Calculated properties

compound & system & functional & remark & Maxwellian EII rate coefficient at kT_e = 2 eV [m³/s] & Maxwellian EII rate coefficient at kT_e = 3 eV [m³/s] & Maxwellian EII rate coefficient at kT_e = 5 eV [m³/s] & Maxwellian EII rate coefficient at kT_e = 10 eV [m³/s] \\
\hline
gaseous CH2NHMe & name: methylaminomethyl radical & binary-encounter-Bethe (BEB) theory on Hartree-Fock orbitals with an ωB97M-V threshold & not checked against measurements & 5.8e-16 & 2.7e-15 & 1.3e-14 & 5.7e-14 \\
gaseous Zr(NMe2)(OH)2 & name: (dimethylamido)dihydroxozirconium & binary-encounter-Bethe (BEB) theory on Hartree-Fock orbitals with an ωB97M-V threshold & not checked against measurements; Hartree-Fock's electronic state may differ from DFT's & 1.4e-15 & 6.1e-15 & 2.7e-14 & 1.2e-13 \\